Formula; Space group; Functional; Formation energy per atom [eV/atom]
HfTa15O35; Pm; r²SCAN; -2.97